dried amorphous SiO2, with strained, exposed Si and 1.4 free OH per nm², reaction [C2H6N]* + MoCl5 → Cl* + [C2H6N]MoCl4 at a full inhibitor layer of (dimethylamino)trimethylsilane (bound by SiMe3(NMe2) → SiC3H9* + C2H6N*; 0.7 per nm²), 1.45 nm² cell, gas at 10 Pa; transition-state theory on optB88-vdW//r2SCAN+rVV10 (remark: not checked against measurements; one patch of a glass that a learned potential made; the slab has a lower form; with estimated vibrations); lg(r_net / s⁻¹) per site, competing pathways excluded, T = 250 °C -7.6; lg(r_net / s⁻¹) per site, competing pathways excluded, T = 400 °C -6.1; lg(r_net / s⁻¹) per site, competing pathways excluded, T = 550 °C -5.2
NH2/NH-terminated amorphous Si3N4 (4.3 NH2/nm², 4.3 NH/nm²), reaction N-H* + Ru(C6H6)(chd) → N-Ru(C6H6)(chd·H)* (Ru(C6H6)(chd) = (benzene)(1,3-cyclohexadiene)ruthenium) at a full inhibitor layer of acetic acid (bound by AcOH + NH2* → C2H3O2* + NH3; 4.3 per nm²), 1.16 nm² cell, gas at 10 Pa; transition-state theory on optB88-vdW//r2SCAN+rVV10 (remark: not checked against measurements; a spectator ligand has slipped on or left its metal; its edge-sharing tetrahedra may be unusually reactive; one patch of a glass that a learned potential made; the product can fall back, so it assumes a further step that takes 1 s; the slab has a lower form; with estimated vibrations); lg(r_net / s⁻¹) per site, competing pathways excluded, T = 150 °C -23.6; lg(r_net / s⁻¹) per site, competing pathways excluded, T = 250 °C -22.0; lg(r_net / s⁻¹) per site, competing pathways excluded, T = 350 °C -20.9